BEEF-vdW gives an Ag2Cu7(11-20) slab [P-31m] (d_slab = 9.1 Å) a calculated band gap of 0.00 eV.
HSE06 hybrid DFT predicts that the (100) surface of ScNiSn [Pnma] (9.9 Å film) has a calculated band gap of 0.00 eV.
HISS gives a sheet of YInI6 [C2] (1 layer) a calculated band gap of 3.11 eV.
HSE06 hybrid DFT predicts that a Cs2CaCd2S4(010) slab [C2/m] (d_slab = 8.4 Å) has a calculated band gap of 2.41 eV.